ordered Zr₀.₅Ti₀.₅N in R-3m, rhombohedral was studied in r2SCAN, where its coefficient of thermal expansion (CTE) in the a direction at room temperature equals 7.6 ×10⁻⁶ K⁻¹, its αb (300 K) equals 7.6 ×10⁻⁶ K⁻¹ and its axial thermal expansivity αc at room temperature equals 7.1 ×10⁻⁶ K⁻¹.
ordered Ga₀.₂₅Al₀.₇₅N in Cm, monoclinic was studied in r2SCAN, where its coefficient of thermal expansion (CTE) in the a direction at room temperature equals 3.3 ×10⁻⁶ K⁻¹, its αb (300 K) equals 3.3 ×10⁻⁶ K⁻¹ and its axial thermal expansivity αc at room temperature equals 3.4 ×10⁻⁶ K⁻¹.
Within r2SCAN, ordered Hf₀.₅Zr₀.₅O₂ in P-4m2, tetragonal is found to have a coefficient of thermal expansion (CTE) in the a direction at room temperature of 9.0 ×10⁻⁶ K⁻¹, an αb (300 K) of 9.0 ×10⁻⁶ K⁻¹ and an axial thermal expansivity αc at room temperature of 14.6 ×10⁻⁶ K⁻¹.
Within r2SCAN, α-Al₂O₃ is found to have a coefficient of thermal expansion (CTE) in the a direction at room temperature of 5.3 ×10⁻⁶ K⁻¹, an αb (300 K) of 5.3 ×10⁻⁶ K⁻¹ and an axial thermal expansivity αc at room temperature of 6.2 ×10⁻⁶ K⁻¹. Measurements on it find a linear thermal expansion coefficient of 7.7 10⁻⁶/K (sapphire, single crystal, in the basal plane, 293 to 773 K) and a linear thermal expansion coefficient of 7 10⁻⁶/K (sapphire, single crystal, along c).
Within r2SCAN, FeB-type HfSi in Pnma, orthorhombic is found to have a coefficient of thermal expansion (CTE) in the a direction at room temperature of 8.3 ×10⁻⁶ K⁻¹, an αb (300 K) of 7.7 ×10⁻⁶ K⁻¹ and an axial thermal expansivity αc at room temperature of 6.3 ×10⁻⁶ K⁻¹.
Within r2SCAN+rVV10, wurtzite MgTe in P6₃mc, hexagonal is found to have a coefficient of thermal expansion (CTE) in the a direction at room temperature of 5.8 ×10⁻⁶ K⁻¹, an αb (300 K) of 5.8 ×10⁻⁶ K⁻¹ and an axial thermal expansivity αc at room temperature of 3.3 ×10⁻⁶ K⁻¹.
Within r2SCAN, Cu2 Ho2 In1 in P4/mbm, tetragonal is found to have a coefficient of thermal expansion (CTE) in the a direction at room temperature of 12.5 ×10⁻⁶ K⁻¹, an αb (300 K) of 12.5 ×10⁻⁶ K⁻¹ and an axial thermal expansivity αc at room temperature of 15.4 ×10⁻⁶ K⁻¹.
Within r2SCAN, ordered Hf₀.₅Ti₀.₅O₂ in P-1, triclinic is found to have a coefficient of thermal expansion (CTE) in the a direction at room temperature of -3.1 ×10⁻⁶ K⁻¹, an αb (300 K) of 4.1 ×10⁻⁶ K⁻¹ and an axial thermal expansivity αc at room temperature of 11.6 ×10⁻⁶ K⁻¹.
chalcopyrite-type ZnSnP₂ was studied in r2SCAN, where its coefficient of thermal expansion (CTE) in the a direction at room temperature equals 6.1 ×10⁻⁶ K⁻¹, its αb (300 K) equals 6.1 ×10⁻⁶ K⁻¹ and its axial thermal expansivity αc at room temperature equals 6.4 ×10⁻⁶ K⁻¹.
Within r2SCAN+rVV10, ordered AlSb₀.₅As₀.₅ in I-42d, tetragonal is found to have a coefficient of thermal expansion (CTE) in the a direction at room temperature of 4.7 ×10⁻⁶ K⁻¹, an αb (300 K) of 4.7 ×10⁻⁶ K⁻¹ and an axial thermal expansivity αc at room temperature of 4.2 ×10⁻⁶ K⁻¹.
CuAu-ordered Ga2SbAs in P-4m2 was studied in r2SCAN+rVV10, where its coefficient of thermal expansion (CTE) in the a direction at room temperature equals 6.7 ×10⁻⁶ K⁻¹, its αb (300 K) equals 6.7 ×10⁻⁶ K⁻¹ and its axial thermal expansivity αc at room temperature equals 6.1 ×10⁻⁶ K⁻¹.
Mn1 Nb1 Si1 in P-62m, hexagonal was studied in r2SCAN, where its coefficient of thermal expansion (CTE) in the a direction at room temperature equals 7.3 ×10⁻⁶ K⁻¹, its αb (300 K) equals 7.3 ×10⁻⁶ K⁻¹ and its axial thermal expansivity αc at room temperature equals 8.7 ×10⁻⁶ K⁻¹.
Within r2SCAN, Fe1 La1 Si1 in P4/nmm, tetragonal is found to have a coefficient of thermal expansion (CTE) in the a direction at room temperature of 9.7 ×10⁻⁶ K⁻¹, an αb (300 K) of 9.7 ×10⁻⁶ K⁻¹ and an axial thermal expansivity αc at room temperature of 13.0 ×10⁻⁶ K⁻¹.
Al5C3N in P63mc was studied in r2SCAN, where its coefficient of thermal expansion (CTE) in the a direction at room temperature equals 4.4 ×10⁻⁶ K⁻¹, its αb (300 K) equals 4.4 ×10⁻⁶ K⁻¹ and its axial thermal expansivity αc at room temperature equals 6.4 ×10⁻⁶ K⁻¹.
Within r2SCAN+U, Mg1 O3 V1 in Cmcm, orthorhombic is found to have a coefficient of thermal expansion (CTE) in the a direction at room temperature of 4.7 ×10⁻⁶ K⁻¹, an αb (300 K) of -2.8 ×10⁻⁶ K⁻¹ and an axial thermal expansivity αc at room temperature of 3.3 ×10⁻⁶ K⁻¹.
Ge6 Hf1 Mn6 in P6/mmm, hexagonal was studied in r2SCAN, where its coefficient of thermal expansion (CTE) in the a direction at room temperature equals 13.8 ×10⁻⁶ K⁻¹, its αb (300 K) equals 13.8 ×10⁻⁶ K⁻¹ and its axial thermal expansivity αc at room temperature equals 9.1 ×10⁻⁶ K⁻¹.
Ta6Zn7 in R-3m was studied in r2SCAN, where its coefficient of thermal expansion (CTE) in the a direction at room temperature equals 7.7 ×10⁻⁶ K⁻¹, its αb (300 K) equals 7.7 ×10⁻⁶ K⁻¹ and its axial thermal expansivity αc at room temperature equals 10.8 ×10⁻⁶ K⁻¹.
CdI2-type ZrSe₂ was studied in r2SCAN+rVV10, where its coefficient of thermal expansion (CTE) in the a direction at room temperature equals 11.2 ×10⁻⁶ K⁻¹, its αb (300 K) equals 11.2 ×10⁻⁶ K⁻¹ and its axial thermal expansivity αc at room temperature equals 20.0 ×10⁻⁶ K⁻¹.
In2 O6 Sn1 Zn1 in R3, rhombohedral was studied in r2SCAN, where its coefficient of thermal expansion (CTE) in the a direction at room temperature equals 6.4 ×10⁻⁶ K⁻¹, its αb (300 K) equals 6.4 ×10⁻⁶ K⁻¹ and its axial thermal expansivity αc at room temperature equals 9.8 ×10⁻⁶ K⁻¹.
Within r2SCAN, stannite-type Cu₂ZnGeSe₄ is found to have a coefficient of thermal expansion (CTE) in the a direction at room temperature of 8.7 ×10⁻⁶ K⁻¹, an αb (300 K) of 8.7 ×10⁻⁶ K⁻¹ and an axial thermal expansivity αc at room temperature of 12.8 ×10⁻⁶ K⁻¹.
Co1 Si1 Zr1 in Pnma, orthorhombic was studied in r2SCAN, where its coefficient of thermal expansion (CTE) in the a direction at room temperature equals 7.3 ×10⁻⁶ K⁻¹, its αb (300 K) equals 9.5 ×10⁻⁶ K⁻¹ and its axial thermal expansivity αc at room temperature equals 6.3 ×10⁻⁶ K⁻¹.
Within r2SCAN, Ir3 O8 Ru1 in Immm, orthorhombic is found to have a coefficient of thermal expansion (CTE) in the a direction at room temperature of 2.1 ×10⁻⁶ K⁻¹, an αb (300 K) of 4.7 ×10⁻⁶ K⁻¹ and an axial thermal expansivity αc at room temperature of 4.1 ×10⁻⁶ K⁻¹.
Within r2SCAN, Ti₂InN MAX phase is found to have a coefficient of thermal expansion (CTE) in the a direction at room temperature of 11.8 ×10⁻⁶ K⁻¹, an αb (300 K) of 11.8 ×10⁻⁶ K⁻¹ and an axial thermal expansivity αc at room temperature of 3.8 ×10⁻⁶ K⁻¹.
Within r2SCAN, orthorhombic Bi₂SiO₅ in Cmc2₁, orthorhombic is found to have a coefficient of thermal expansion (CTE) in the a direction at room temperature of 9.2 ×10⁻⁶ K⁻¹, an αb (300 K) of 7.6 ×10⁻⁶ K⁻¹ and an axial thermal expansivity αc at room temperature of 0.9 ×10⁻⁶ K⁻¹.